4H-CSi, Re_Si center, 4H polytype, charge +2, spin 1/2, on the quasi-cubic site of Si, about C1 symmetry, nucleus: Si with 4 C at 1.86 to 1.92 Å, 3.11 Å from the atom with the most spin, mean of 3 alike by HSE06 (remark: the isotropic part lacks core polarization) → isotropic ²⁹Si hyperfine coupling a -48.1 MHz, axial ²⁹Si hyperfine coupling b (A∥ = a + 2b) -4.35 MHz
rearranged form of bare C54-TiSi₂(001), after adsorbing 30.6 F per nm², 1.57 nm² slab cell by r2SCAN+rVV10 (remark: a rebuilt layer, which a real surface needn't reach; from a provisional projection) → mean F-Si ICOHP (added F bonded to 1 Si) -8.89 eV, mean F-Si bond order ICOBI (added F bonded to 1 Si) 0.68
aqueous [Mn(C3H2O4)2(H2O)2]²⁻, octahedral, sextet, ligand bound by 4 carboxyl O; ligand, in any protonation state: malonate by ωB97M-V/SMD//B3LYP-D4 with 12 explicit outer waters → total intrinsic atomic orbital charge on the outer waters -0.49 e
one Br atom on suspended graphene containing a double vacancy with its 4 rim C atoms replaced by O by HSE06-D3(BJ) on r2SCAN+rVV10 geometries (remark: barely checked against measurements) → binding energy (at its deepest site, against the free atom, positive if bound) 1.18 eV, energy relative to ½ Br2 (at its deepest site) -0.03 eV, energy relative to an adatom on the pristine sheet (at its deepest site) -0.60 eV
amorphous InGaO_x (In/Ga = 1/5), O atom (bonded to 3 Ga; 2.87 Å from the defect) at interstitial H (charge -1; as H on metal; nearest metals Ga at 1.6 Å, In at 2.3 Å, Ga at 3.0 Å, In at 3.1 Å and Ga at 3.2 Å) by HSE06 on r2SCAN geometries (remark: such values missed their lab check; a learned potential made the glass; usually not the lowest form at this charge) → quadrupole coupling C_Q of ¹⁷O 5.21 MHz
the aqueous cleavage of the Si-O bond of Si(CH2OH)(OH)2-OSiH3 (a cluster model of a low-k film or a silane's monolayer) by H3PO4, 3 further explicit waters, etchant at 1 mol/L, associative path by ωB97M-V/SMD//B3LYP-D4 (remark: this method missed its lab check; the change with temperature is unreliable) → Gibbs energy barrier at 80 °C (largest rise from the reactants or any minimum reached first) 77.5 kJ/mol, log10 of the Eyring rate per bond in s⁻¹ (80 °C, 1 mol/L of etchant) 1.4, Gibbs energy barrier at 160 °C (largest rise from the reactants or any minimum reached first) 96.7 kJ/mol, log10 of the Eyring rate per bond in s⁻¹ (160 °C, 1 mol/L of etchant) 1.3
wurtzite InN in P6₃mc, Rh_In center by r2SCAN → Bader charge of the Rh atom (defect charge +2) 1.21 e
Ta2N in P-3m1, randomly placed F atoms on N sites, 12.1 per 100 lattice sites, or 36% of the N sites by PBEsol (remark: the lattice partly rebuilt itself on relaxing; a cell changed shape, which a film might not allow) → density of states at the Fermi level 0.49 states/(eV atom)
bare (111)-oriented iridium surface, C atom (in C10H9Co2O4; bonded to O and Co; one of 2 alike) of reacted dicobalt hexacarbonyl tert-butylacetylene (split into C10H9Co2O4 (on Ir), 2 × CO (on Ir) and H (on Ir)), coverage = 0.63/nm2 by r2SCAN ΔSCF on r2SCAN+rVV10 geometries (remark: its lab check passed, but had no case like this; other products may be lower) → core-level C 1s binding energy (from the Fermi level, calibrated to one measured line) 285.79 eV
an N vacancy near the interface of Al2O3 on Al0.25Ga0.75N(0001), 4.0 Å into the Al0.25Ga0.75N from interface 1, the Ga face, (0001), of Al0.25Ga0.75N against Al2O3, total charge +1, reaction: the N vacancy + H2 → 2 H on its cations by HISS (remark: one path at one site in one model; the H2 is bound to the site; not checked against measurements) → reverse barrier 2.04 eV
RuSi in Pm3̄m, scandium diffusing by the vacancy mechanism, occupying the Ru lattice site, associated with a missing Ru atom by optB86b-vdW on r2SCAN geometries (remark: not checked against measurements; may not be converged with the cell's size) → solute-vacancy binding energy (positive if they attract) 0.39 eV
hydroxylated wurtzite ZnO(0001), with 5.6 bridging OH per nm², reaction O-H* + InMe2(dmp) → O-InMe(dmp)* + CH4 (first ligand exchange; dmp = 3-dimethylaminopropyl), 1.08 nm² cell by rev-vdW-DF2//r2SCAN+rVV10 (remark: r2SCAN+rVV10 missed its lab check on barriers; the polar slab has an unscreened field) → activation barrier (from an intermediate) 0.95 eV, transition-state energy (relative to the separated reactants) -0.59 eV, reverse barrier (from the adsorbed products) 1.08 eV